Simulation summary

r2SCAN+rVV10 gives a shorted capacitor of polar (Pca21) Hf0.5Zr0.5O2 (111) between Ir(111) electrodes (6 cation planes thick, ordered alloy, fcc Ir strained to fit the film, abrupt single-domain model, polarization counted from cubic fluorite, polarized from bottom to top, with one O vacancy just above cation plane 4 from the bottom (by its place in the cubic fluorite), on a site that is fourfold in the bulk, one per 45 Å², neutral cell, planes counted from the interface that the polarization points away from) (remark: not checked against measurements) a defect-induced band shift relative to the Fermi level in cation plane 1 of -0.08 eV, a defect-induced band shift relative to the Fermi level in cation plane 2 of -0.21 eV, a defect-induced band shift relative to the Fermi level in cation plane 3 of -0.37 eV, a defect-induced band shift relative to the Fermi level in cation plane 4 of -0.21 eV, a defect-induced band shift relative to the Fermi level in cation plane 5 of -0.29 eV and a defect-induced band shift relative to the Fermi level in cation plane 6 of -0.11 eV.